DFT results

Crystal & System & Functional & Remark & N 1s core-level shift (CLS) from the line of N with bonds to 2 H and to N in gas-phase N$_2$H$_4$ [eV] & ΔBE_initial-state(N 1s) vs. N bonded to 2 H and N in N$_2$H$_4$(g) [eV] & Final-state contribution to the N 1s core-level shift relative to N bonded to 2 H and N in gas-phase N$_2$H$_4$ [eV] \\
\hline
α-cristobalite SiO2(101) with 4.9 F per nm² & N atom (bonded to 2 H and N, and to Si of the surface) of intact adsorbed N2H4, coverage 0.61 per nm² & r2SCAN ΔSCF on r2SCAN+rVV10 geometries & not checked against measurements & 2.06 & 3.23 & -1.17 \\